Simulation summary

| compound | space group | case | method | result |
|---|---|---|---|---|
| KTaCl6 (potassium hexachlorotantalate(V)) | C2/c | - | r²SCAN+rVV10 | electron effective mass along [010] 2.3 mₑ; m_e* (4° from [001]) 2.5 mₑ; conduction-band effective mass 4° off the bc-plane normal 3.2 mₑ |
| Cr2S2IBr | Pmm2 | - | HSE06 | theoretical minimum vertical gap between the valence and conduction bands 1.55 eV; theoretical energy gap including spin-orbit interaction 1.42 eV |
| AgC5O3NH4S | C2 | - | r²SCAN+rVV10 | principal component of the electric field gradient at the nitrogen site -6.76 ×10²¹ V/m²; EFG asymmetry parameter η at the N site 0.26; magnitude of e²qQ/h at the N site 3.34 MHz; highest ν_NQR(N) 2.72 MHz; principal component of the electric field gradient at the sulfur site -0.81 ×10²¹ V/m²; EFG asymmetry parameter η at the S site 0.45 |
| Sr4ZnFe3O12 | Im-3m | - | r²SCAN+U | imaginary part of the interband dielectric function at 0.5 eV 13; imaginary part of the interband dielectric function at 0.75 eV 14; imaginary part of the interband dielectric function at 1 eV 7.3; imaginary part of the interband dielectric function at 1.25 eV 6.0; imaginary part of the interband dielectric function at 1.5 eV 3.7; imaginary part of the interband dielectric function at 2 eV 4.8 |
| BaRhSb2 | Cmcm | - | r²SCAN+rVV10 | elastic tensor component C11 106 GPa; elastic tensor component C12 42.0 GPa; elastic tensor component C13 41.3 GPa; elastic tensor component C22 115 GPa; elastic tensor component C23 56.8 GPa; elastic tensor component C33 126 GPa |
| In4MnZnSe8 | P-4 | - | r²SCAN+rVV10 | principal component of the electric field gradient at the zinc site -0.177 ×10²¹ V/m²; EFG asymmetry parameter η at the Zn site 0.01; magnitude of e²qQ/h at the Zn site 0.521 MHz; highest ν_NQR(Zn) 0.156 MHz; principal component of the electric field gradient at the manganese site -0.54 ×10²¹ V/m²; EFG asymmetry parameter η at the Mn site 0.01 |
| KSbIF3 | P-1 | - | r²SCAN shifted to the HSE06 gap | threshold energy for direct absorption of 1 per micrometer 4.20 eV; theoretical absorption edge offset above E_g 0.06 eV; threshold energy for direct absorption of 10 per micrometer 4.32 eV; optical absorption coefficient for vertical transitions at a wavelength of 589 nm 0.00 per μm; maximum theoretical PV efficiency for a 0.5-micrometer-thick absorber (direct absorption only) 0.0 % |
| Sc2Ni2Sn3 | Cmcm | - | r2SCAN | minimum nickel–tin bond distance d_min 2.52 angstrom; minimum scandium–nickel bond distance d_min 2.73 angstrom; minimum scandium–tin bond distance d_min 3.03 angstrom |
| BaNi(PO4)2 | C2/m | - | r²SCAN+U | volume per atom 12.7 Å³ per atom |
| Ca2Ni3RuSi4 | P-4m2 | - | r2SCAN | reflectance (λ = 450 nm) 48 %; reflectance (λ = 550 nm) 56 %; reflectance (λ = 633 nm) 61 %; reflectance (λ = 650 nm) 62 % |
| Zr2HfN4 | Cmcm | - | r2SCAN | electron DOS effective mass 0.64 mₑ; CB effective density of states at 300 K 1.3e+19 cm^-3; energy offset of the second conduction band from the first 0.57 eV; effective mass of holes 0.85 mₑ; m_h* (DOS) 1.1 mₑ; VB effective density of states at 300 K 2.8e+19 cm^-3 |
| FeZr5Sb2 | I4/mcm | antimony-121 Mössbauer spectra | r2SCAN | isomer shift (IS) at the Sb site relative to InSb 2.12 mm/s; Sb quadrupole interaction eQV_zz -5.48 mm/s; principal component of the electric field gradient at the antimony site 12.5 ×10²¹ V/m²; EFG asymmetry parameter η at the Sb site 0.97 |